DFT results

[ωB97M-V//ωB97X-D3(BJ)] gas-phase ion-pair formation e⁻ + Br2 → Br⁺ + Br⁻ + e⁻, parent molecule: bromine (remark: not checked against measurements): thermochemical threshold E_th(0 K) = 10.27 eV
[r2SCAN+rVV10] bare Ge(100), with buckled dimers (p(2×2)), F atom (bonded to Ge of the surface; F-surface Ge 1.77 Å) of reacted XeF2 (split into Xe (with no bond to the surface) and 2 × F (on Ge)), coverage 0.78 per nm² (remark: other products may be lower): height h above the top non-H atom of the adsorbate-free slab = 1.2 angstrom
[HSE06 on r2SCAN geometries] low-density amorphous InGaZnO4 (4.75 g/cm³), O atom (neighbours Ga at 1.83 Å (which has 3 O), Zn at 1.99 Å (3 O), In at 2.13 Å (5 O); 2.75 Å from the defect) at an O vacancy holding one H (charge -1; as H on metal; the missing O was bonded to 1 In, 2 Ga and 1 Zn; nearest metals Ga at 1.9 Å, Ga at 2.2 Å, In at 2.3 Å, Ga at 2.9 Å and Zn at 3.0 Å) (remark: such values missed their lab check; a learned potential made the glass; metals trap two of the electrons, and in HSE06 such forms are almost never as stable as charge +1): oxygen-17 quadrupolar coupling C_Q = 4.59 MHz, EFG asymmetry parameter η = 0.20
[harmonic transition-state theory on r2SCAN+rVV10//rev-vdW-DF2] the reaction CH3CNCH* → CH2CNCH* + H* on Al/Ir-terminated IrAl(110) (remark: the same calculation in rev-vdW-DF2 missed its lab check on barriers): 200 °C forward rate constant, log10(k/s⁻¹) = 2.2, 300 °C forward rate constant, log10(k/s⁻¹) = 4.0, 400 °C forward rate constant, log10(k/s⁻¹) = 5.2, log10 of the reverse rate constant in s⁻¹ at 300 °C, per site at unit coverages = 5.0
[RPBE//r2SCAN+rVV10] bare W(110) slab, inhibitor layer of butylamine (bound by BuNH2 → C4H10N* + ½ H2), 1.48 nm² cell (remark: r2SCAN+rVV10 missed its lab check on layers' densities and losses; this form may be reached only by further steps): mean reaction energy of the molecules added between 0 and 0.7 per nm² = -0.56 eV, mean reaction energy of the molecules added between 0.7 and 1.3 per nm² = -0.67 eV, mean reaction energy of the molecules added between 1.3 and 2 per nm² = -0.34 eV, mean reaction energy of the molecules added between 2 and 2.7 per nm² = -0.56 eV, mean reaction energy of the molecules added between 2.7 and 3.4 per nm² = 0.03 eV, mean reaction energy of the molecules added between 3.4 and 4 per nm² = -0.12 eV
[RPBE] twin boundary on (42-63) in hcp Ru (remark: the same calculation in r2SCAN missed its lab check): GBE (grain boundary energy) = 1.913 J m⁻²
[PBE0-D3(BJ)//ωB97X-D3(BJ)] gaseous W(PH3), name: (phosphine)tungsten (remark: not checked against measurements): vertical detachment energy of the rearranged anion = 1.21 eV
[one-shot HSE06 on r2SCAN+rVV10 orbitals and geometries] isolated slab with 5 metal-atom layers built from bulk ferroelectric Pca21 ZrO2 in the (111) orientation, polar axis c, with 1 × (O²⁻ added on the positive face and O²⁻ taken off on the negative face) per 46 Å² cell (remark: not checked against measurements; the k-mesh can miss a band edge): electron affinity from the bulk CBM at the positive polar surface = 1.45 eV, EA (bulk band edge, negative polar face) = 1.26 eV
[HSE06-D3(BJ)//r2SCAN+rVV10] otherwise H-passivated Si(001)-2×1 surface, reaction GeH4(g) → GeH3* + H* (dissociative adsorption) at neighbouring atoms of two dimers in one row (bare Si and bare Si), 2.36 nm² cell (remark: not checked against measurements): reactant adsorption energy (negative if bound) = -0.23 eV, E_rxn (product vs. separated reactants) = -2.74 eV
[r2SCAN-D4//ωB97X-D3(BJ)] electron-attachment-induced cleavage of vapor-phase LaCl2Br into neutral LaClBr and the atomic chlorine anion (remark: not checked against measurements): thermochemical threshold E_th(0 K) = 1.71 eV
[RPBE on rescaled rev-vdW-DF2 geometries] inward H diffusion at Cu(111), 2.0 H atoms/nm², from its most stable site on the surface to that up to 2.15 Å deep: E_a (overall, without ZPE) = 0.70 eV
[r2SCAN+rVV10] free-standing (001) slab of monoclinic (P21/c) Hf0.5Zr0.5O2 with 6 cation layers, Hf and Zr in alternate planes, with 2 H2O taken up on each face per 27 Å² cell (remark: not checked against measurements; sensitive to the arrangement of H): interlayer separation Δz between cation planes 1 and 2 (plane 1 on the higher-vacuum-level side) = 2.628 angstrom, interlayer separation Δz between cation planes 2 and 3 (plane 1 on the higher-vacuum-level side) = 2.603 angstrom, interlayer separation Δz between cation planes 3 and 4 (plane 1 on the higher-vacuum-level side) = 2.605 angstrom, interlayer separation Δz between cation planes 4 and 5 (plane 1 on the higher-vacuum-level side) = 2.602 angstrom, interlayer separation Δz between cation planes 5 and 6 (plane 1 on the higher-vacuum-level side) = 2.625 angstrom
[r2SCAN+rVV10] monoclinic (P21/c) ZrO2 with La on 3.12% and Gd on 3.12% of cation sites and compensating vacancies on 1.56% of O sites, stress-free, one quasi-random Zr30LaGdO63 cell: average transverse effective charge Z*_T of La = 4.36 e, average transverse effective charge Z*_T of Zr = 5.28 e, average transverse effective charge Z*_T of Gd = 4.01 e, average transverse effective charge Z*_T of O = -2.65 e
[PBEsol on HSE06 geometries] α-Al2O3 in R-3c, vacancy of Al next to interstitial H, charge -1, spin 1/2, about C1 symmetry, nucleus: O with 3 Al at 1.78 to 1.86 Å and 1 H at 2.04 Å, 3.14 Å from the atom with the most spin: ¹⁷O isotropic hyperfine coupling constant = -5.28 MHz, ¹⁷O anisotropic HFCC A_aniso (A∥ = A_iso + 2A_aniso) = -8.20 MHz, ¹⁷O quadrupole coupling constant = -1.31 MHz, net spin within the atom's Voronoi cell = 0.053 electrons
[r2SCAN] antiphase boundary on (1 1 0) with displacement vector 1/2[1 -1 0] in L12 Al3Lu: largest interstitial void radius (void center to nearest nucleus) = 2.09 angstrom
[optB88-vdW//PBE0-D3(BJ)] gas-phase reaction HfCpCl3 → HfCpCl2 + Cl (remark: not checked against measurements): reaction enthalpy at 298 K = 483.7 kJ mol⁻¹
[PBEsol on rescaled r2SCAN geometries (VASP)] GaAs in F-43m, substitutional Bi solute on the As site at a coherent (111) twin boundary, a rotation twin, charge 0 (remark: not checked against measurements): segregation energy at the site closest to the fault plane (negative = bound) = -0.025 eV
[optB88-vdW//rev-vdW-DF2] breakup of surface-bound CH3NCH into an adsorbed CH3NC fragment and one hydrogen adatom on the scandium/silicon-terminated (010) face of ScSi (c the shortest axis, b the longest) (remark: not checked against measurements): reaction energy relative to isolated adsorbed species, without coadsorbate interactions = -0.07 eV
[r2SCAN+rVV10] monoclinic (P21/c) HfO2 with Sc on 6.25% of the cation sites and Ta on 6.25% of the cation sites, stress-free, one quasi-random Hf28Sc2Ta2O64 cell: average clamped static dielectric constant = 17.8, lowest principal static κ at fixed strain = 14.5, middle eigenvalue of the static dielectric tensor at fixed strain = 18.6, largest principal static dielectric constant at fixed strain = 20.3
[ωB97M-V//ωB97X-D3(BJ)] gaseous CH3CH2CC (remark: not checked against measurements): EA (adiabatic) = 2.95 eV
[r2SCAN] alpha-quartz SiO2, fluorine at the oxygen position complexed with tin at the silicon position, charge +1, C1 symmetry, local vibrational mode: the only one, mainly a stretch of Si-F, in a phonon gap (remark: its lab check passed, but had no case like this; may lie within the host's longitudinal optical band): harmonic frequency shift on substituting ³⁰Si for ²⁸Si at a neighboring site 1.59 Å from the defect F atom = -13.7 cm^-1
[ωB97M-V//ωB97X-D3(BJ)] gas-phase dissociative electron attachment e⁻ + InMe2(dmae) → InMe(dmae) + CH3⁻, dmae: 2-dimethylaminoethoxo (remark: not checked against measurements): thermochemical threshold E_th(0 K) = 2.76 eV
[transition-state theory on HSE06-D3(BJ)//r2SCAN+rVV10] amorphous Ta2O5 with 4.7 OH per nm², reaction Si(nPr)(OMe)3 → Si(nPr)(OMe)2* + OMe* (Si(nPr)(OMe)3 = trimethoxy(propyl)silane), 1.27 nm² cell, gas at 10 Pa (remark: r2SCAN+rVV10 missed its lab check on sticking probabilities; one patch of a glass that a learned potential made; the product can fall back, so it assumes a further step that takes 1 s; the slab has a lower form): log10 of the site-normalised net rate (s⁻¹) at 150 °C, parallel reactions not considered = -0.8, log10 of the site-normalised net rate (s⁻¹) at 250 °C, parallel reactions not considered = -2.5, log10 of the site-normalised net rate (s⁻¹) at 350 °C, parallel reactions not considered = -4.8, log10 of the site-normalised net rate (s⁻¹) at 450 °C, parallel reactions not considered = -6.4
[LAK on r2SCAN geometries] amorphous In-Ga-Zn-O (In:Ga:Zn = 4:1:1), Zn atom (bonded to 3 O; to 4 O without the defect; 1.71 Å from the defect) at an O vacancy holding one H (charge -1; as H on metal; the missing O was bonded to 1 In and 2 Ga; nearest metals Zn at 1.7 Å, In at 1.8 Å, In at 2.3 Å, In at 2.4 Å and Ga at 3.5 Å) (remark: such values missed their lab check; a learned potential made the glass; metals trap two of the electrons, and in HSE06 such forms are almost never as stable as charge +1): ⁶⁷Zn NQCC (C_Q) = -14.5 MHz